Calculated properties

LiAgSe (No. 194)
functional: HSE
atomic volume: 19.5 A^3/atom